With HSE, we obtain for the (100) surface of Mo3IrPt2 in P2/m (14.6 Å film) (remark: doubtful: it includes the strain energy of another functional's geometry) a specific surface energy of 2.70 J m-2.
With r2SCAN+D3(BJ), we obtain for an AlIrTh(10-10) slab in P-62m (6.2 Å film) a specific surface energy of 1.84 J m-2.
Calculations on a Nb2CN(1 1 0) slab in Cmc21 (12.4 Å film) with HSE (remark: doubtful: it includes the strain energy of another functional's geometry) yield a specific surface energy of 2.66 J m-2.
With PET-OMAD-S+D3(BJ) (machine-learned potential), we obtain for a Ga2InB2P5(11-20) slab in R3m (5.4 Å film) (remark: doubtful: the cells may differ in a second way, such as a distortion that only some of them made, so their differences needn't come from the stated change) a specific surface energy of 0.87 J m-2.
Calculations on a Nb2TaSc3C6(0 1 0) slab in C2/m (9.5 Å film) with rev-vdW-DF2 (remark: doubtful: it includes the strain energy of another functional's geometry) yield a specific surface energy of 3.25 J m-2.
With MACE-MPA-0 (machine-learned potential), we obtain for an AlPtLu(1 0 0) slab in Pnma (10.0 Å film) a specific surface energy of 1.32 J m-2.
Calculations on the (100) surface of Mo2Co3Si4 in Imm2 (7.7 Å film) with MACE-MPA-0 (machine-learned potential) yield a specific surface energy of 1.98 J m-2.
With GGA-PBEsol, we obtain for a PdV4(1 0 0) slab in Fmmm (6.1 Å film) a specific surface energy of 2.64 J m-2.
With r²SCAN, we obtain for a GaCuZr(1 1 0) slab in F-43m (8.4 Å film) a specific surface energy of 2.09 J m-2.
With r2SCAN+rVV10+SOC, we obtain for the (100) surface of RaFAt in P4/nmm (9.6 Å film) (remark: doubtful: it includes the strain energy of another functional's geometry) a specific surface energy of 0.46 J m-2.
Calculations on an Al2Sc6O(1 1 1) slab in Fm-3m (15.2 Å film) with r²SCAN yield a specific surface energy of 1.42 J m-2.
Calculations on the (100) surface of Ca6ZnGa in I4/mmm (5.2 Å film) with HSE (remark: doubtful: it includes the strain energy of another functional's geometry) yield a specific surface energy of 0.53 J m-2.
With PBEsol+D3(BJ), we obtain for a BiCuSrS3(0 1 0) slab in P21/m (7.9 Å film) (remark: doubtful: it includes the strain energy of another functional's geometry) a specific surface energy of 0.98 J m-2.
Calculations on an Ag2Ca3(1 0 0) slab in P4/mbm (12.0 Å film) with PET-OMat-S (machine-learned potential) yield a specific surface energy of 0.55 J m-2.
Calculations on a PtCeSi(1 0 0) slab in I41md (6.1 Å film) with GAM (remark: doubtful: it includes the strain energy of another functional's geometry) yield a specific surface energy of 1.20 J m-2.
Calculations on a Ba2SbSnP(1 0 0) slab in P21/m (7.4 Å film) with r²SCAN yield a specific surface energy of 0.30 J m-2.
With PBEsol+D3(BJ), we obtain for a SnSrRb2Te4(0 0 1) slab in I-42m (11.9 Å film) (remark: doubtful: it includes the strain energy of another functional's geometry) a specific surface energy of 0.69 J m-2.
With SevenNet-0 (machine-learned potential), we obtain for the (11-20) surface of MgCd3SeTe3 in P3m1 (11.3 Å film) a specific surface energy of 0.18 J m-2.
Calculations on a Sn6Cu4AuCo(10-10) slab in P-3m1 (7.1 Å film) with r²SCAN yield a specific surface energy of 0.94 J m-2.
Calculations on a Ba2GeO2S2(0 1 0) slab in P21/m (6.1 Å film) with r2SCAN+D3(BJ) yield a specific surface energy of 0.50 J m-2.
Calculations on the (001) surface of CaPdIn2 in Cmcm (7.7 Å film) with vdW-DF3-opt1 (remark: doubtful: it includes the strain energy of another functional's geometry) yield a specific surface energy of 1.16 J m-2.
With HISS, we obtain for a Mo2CSi(11-20) slab in P-6m2 (7.4 Å film) (remark: doubtful: it includes the strain energy of another functional's geometry) a specific surface energy of 2.71 J m-2.
Calculations on a Hf4C2SbAs(11-20) slab in P-6m2 (6.7 Å film) with r2SCAN+D3(BJ)-ATM (remark: doubtful: it includes the strain energy of another functional's geometry) yield a specific surface energy of 2.21 J m-2.
With MACE-MPA-0 (machine-learned potential), we obtain for the (100) surface of Ti2RhSi2 in P4/mbm (9.1 Å film) a specific surface energy of 2.15 J m-2.